crystalline InAlP2 (P-4m2) with 3.4×10²⁰ cm⁻³ of Be impurities at 3.12% In-site occupancy, non-SOC calculation, ordered alloy host at its undoped r2SCAN lattice constants, periodic neutral impurity array
functional: TASK on r²SCAN geometries
remark: the same calculation in HSE06 missed its lab check
optical effective mass along c (undoped host with as many holes in rigid bands): 0.680 m_e
optical effective mass perpendicular to c (undoped host with as many holes in rigid bands): 0.540 m_e

wz-CdSe (P6_3mc) with 2.78% Al substitution on the Cd sublattice, 4.9×10²⁰ cm⁻³, non-SOC calculation, ordered array of charge-neutral dopants, undoped r2SCAN+rVV10 cell parameters
functional: HSE06 on r²SCAN geometries
remark: this method missed its lab check
optical effective mass along c (undoped host with as many electrons in rigid bands): 0.294 m_e
optical effective mass perpendicular to c (undoped host with as many electrons in rigid bands): 0.326 m_e

wurtzite CdSe (P6₃mc) with an Br-for-Se substitution of 6.25%, 1.1×10²¹ per cm³, non-SOC calculation, ordered array of charge-neutral dopants, undoped r2SCAN+rVV10 cell parameters
functional: HSE06 on r²SCAN geometries
remark: this method missed its lab check
optical effective mass along c (undoped host with as many electrons in rigid bands): 0.422 m_e
optical effective mass perpendicular to c (undoped host with as many electrons in rigid bands): 0.454 m_e

crystalline InAlP2 (P-4m2) with 3.4×10²⁰ cm⁻³ of Mg impurities at 3.12% Al-site occupancy, non-SOC calculation, ordered alloy host at its undoped r2SCAN lattice constants, periodic neutral impurity array
functional: TASK on r²SCAN geometries
remark: the same calculation in HSE06 missed its lab check
optical effective mass along c (undoped host with as many holes in rigid bands): 0.680 m_e
optical effective mass perpendicular to c (undoped host with as many holes in rigid bands): 0.540 m_e

rhombohedral InGaZnO4 (R3m) with La substituting for 11.1% of the Zn (1.4×10²¹ dopants per cm³), crystalline, Ga and Zn in distinct layers, ordered neutral dopants, lattice constants fixed at pristine r2SCAN values, SOC neglected
functional: TASK on r²SCAN geometries
remark: the same calculation in HSE06 missed its lab check
optical effective mass along c (undoped host with as many electrons in rigid bands): 0.557 m_e
optical effective mass perpendicular to c (undoped host with as many electrons in rigid bands): 0.444 m_e

2H-WSe2 (P63/mmc) substitutionally doped with chlorine to 5.0×10²⁰ cm⁻³ (1.56% of the selenium sites), layered bulk crystal, periodic neutral dopants, pristine r2SCAN+rVV10 cell, no SOC
functional: LAK on r²SCAN+rVV10 geometries
remark: the same calculation in HSE06 missed its lab check
optical effective mass along c (undoped host with as many electrons in rigid bands): 0.521 m_e
optical effective mass perpendicular to c (undoped host with as many electrons in rigid bands): 0.577 m_e

γ-InSe (R3m) with Br on 2% of the Se sites (3.4×10²⁰ cm⁻³), bulk layered crystal, periodic array of neutral dopants, site beside 3 In (in its layer's upper half, along z), at the undoped r2SCAN+rVV10 lattice, site symmetry 3m, no spin-orbit coupling
functional: LAK on r²SCAN+rVV10 geometries
remark: the same calculation in HSE06 missed its lab check; another form is close in energy, and other methods may prefer it
optical effective mass along c (undoped host with as many electrons in rigid bands): 0.295 m_e
optical effective mass perpendicular to c (undoped host with as many electrons in rigid bands): 0.337 m_e

Ge-doped ZnO (P63mc, 2.08% of Zn sites substituted, 8.8×10²⁰ cm⁻³), neutral dopants in a periodic supercell, lattice constants fixed at the undoped r2SCAN values, 3m site symmetry, without SOC
functional: TASK on r²SCAN geometries
remark: the same calculation in HSE06 missed its lab check
optical effective mass along c (undoped host with as many electrons in rigid bands): 0.491 m_e
optical effective mass perpendicular to c (undoped host with as many electrons in rigid bands): 0.513 m_e

heavily silicon-doped InN (P63mc, 6.25% of the indium replaced, 2.0×10²¹ dopant atoms/cm³), non-SOC calculation, ordered array of neutral impurities, host at its undoped r2SCAN lattice constants
functional: HSE06 on r²SCAN geometries
remark: this method missed its lab check
optical effective mass along c (undoped host with as many electrons in rigid bands): 0.496 m_e
optical effective mass perpendicular to c (undoped host with as many electrons in rigid bands): 0.536 m_e

2H-WSe2 (P63/mmc) with Sb on 2.08% of the Se sites (6.7×10²⁰ cm⁻³), bulk layered crystal, periodic array of neutral dopants, at the undoped r2SCAN+rVV10 lattice, no spin-orbit coupling
functional: LAK on r²SCAN+rVV10 geometries
remark: the same calculation in HSE06 missed its lab check
optical effective mass along c (undoped host with as many holes in rigid bands): 1.14 m_e
optical effective mass perpendicular to c (undoped host with as many holes in rigid bands): 0.730 m_e

crystalline GaAlAs2 (P-4m2) with 6.8×10²⁰ cm⁻³ of Be impurities at 6.25% Ga-site occupancy, non-SOC calculation, ordered alloy host at its undoped r2SCAN lattice constants, periodic neutral impurity array
functional: r2SCAN
remark: the same calculation in HSE06 missed its lab check
optical effective mass along c (undoped host with as many holes in rigid bands): 0.482 m_e
optical effective mass perpendicular to c (undoped host with as many holes in rigid bands): 0.485 m_e

GaAlAs2 (P-4m2) at a substitutional Si doping level of 1.4×10²¹/cm³ (12.5% of Al positions), non-SOC calculation, ordered alloy host at its undoped r2SCAN lattice constants, periodic neutral impurity array
functional: LAK on r²SCAN geometries
remark: the same calculation in HSE06 missed its lab check
optical effective mass along c (undoped host with as many electrons in rigid bands): 0.424 m_e
optical effective mass perpendicular to c (undoped host with as many electrons in rigid bands): 0.369 m_e

InGaZnO4 (R3m) doped with scandium to 7.7×10²⁰ atoms/cm³ (6.25% of the zinc sites), crystalline, Ga and Zn in distinct layers, ordered neutral dopants, lattice constants fixed at pristine r2SCAN values, SOC neglected
functional: TASK on r²SCAN geometries
remark: the same calculation in HSE06 missed its lab check
optical effective mass along c (undoped host with as many electrons in rigid bands): 0.414 m_e
optical effective mass perpendicular to c (undoped host with as many electrons in rigid bands): 0.396 m_e

InAlP2 (P-4m2) with S on 1.56% of the P sites (3.4×10²⁰ cm⁻³), ordered alloy, periodic array of neutral dopants, at the undoped r2SCAN lattice, no spin-orbit coupling
functional: TASK on r²SCAN geometries
remark: the same calculation in HSE06 missed its lab check
optical effective mass along c (undoped host with as many electrons in rigid bands): 0.390 m_e
optical effective mass perpendicular to c (undoped host with as many electrons in rigid bands): 0.590 m_e